| Formula | System | Method | Remark | Energy change on adsorption of the intact molecule (negative if bound) [eV] |
|---|---|---|---|---|
| model SiOCH: methylated a-SiO2, 2.8 Si-CH3 nm⁻², 1.4 OH nm⁻² | (1,3-cyclohexadiene)(methylcyclopentadienyl)iridium adsorbed, 1.45 nm² cell | optB88-vdW//r2SCAN+rVV10 | not checked against measurements; one patch of a glass that a learned potential made; the slab may have a lower form | -0.97 |
| bare TiN(100) | Mo(CO)6 adsorbed on a full inhibitor layer of pivalic acid (bound by tBuCOOH → C5H9O2* + ½ H2; 3.9 per nm²), 1.78 nm² cell | rev-vdW-DF2//r2SCAN+rVV10 | not checked against measurements; its electronic state is in doubt; the reference layer relaxed to a lower form | -0.33 |
| Ru(0001)-(1×1)-H with H in fcc sites | MoOCl4 adsorbed, 1.01 nm² cell | RPBE//r2SCAN+rVV10 | not checked against measurements; crowded by its periodic images; the adsorbed molecule is an ion | 0.27 |
| a-MoO3 surface (4.1 OH nm⁻²) representing the native oxide of molybdenum | bis(ethylcyclopentadienyl)ruthenium adsorbed on a full inhibitor layer of butanethiol (bound by BuSH + OH* → C4H9S* + H2O; 4.1 per nm²), less one molecule per cell,, 1.46 nm² cell | optB88-vdW//r2SCAN+rVV10 | not checked against measurements; one patch of a glass that a learned potential made | -1.38 |
| a-Al2O3/O-Co(C5H5)* with 7.2 OH nm⁻², formed via O-H* + CoCp2 → O-Co(C5H5)* + CpH | H2 adsorbed, 1.11 nm² cell | optB88-vdW//r2SCAN+rVV10 | not checked against measurements; includes a rearrangement of the surface; its electronic state is in doubt; one patch of a glass that a learned potential made; the precursor's own reaction is doubtful; the slab has a lower form | -0.11 |
| hydroxylated rutile SnO2(110) (4.7 terminal and 4.7 bridging OH per nm²) | (cyclopentadienyl)tris(dimethylamido)hafnium adsorbed, 1.29 nm² cell | optB88-vdW//r2SCAN+rVV10 | not checked against measurements; an electron probably moves on adsorption; sensitive to the slab's thickness | -1.16 |
| amorphous HfO2 with 6.7 OH per nm² | GaCl3 adsorbed on a full inhibitor layer of (dimethylamino)trimethylsilane (bound by SiMe3(NMe2) + H* → SiC3H9* + C2H7N; 2.5 per nm²), less one molecule per cell,, 1.19 nm² cell | ωB97M-V//r2SCAN+rVV10 | not checked against measurements; one patch of a glass that a learned potential made | -2.02 |
| Si0.5Ge0.5(100)-(2×1), with one H on each dimer atom | MoO2Cl2 adsorbed, 1.22 nm² cell | rev-vdW-DF2//r2SCAN+rVV10 | not checked against measurements; one random arrangement of the alloy | -0.38 |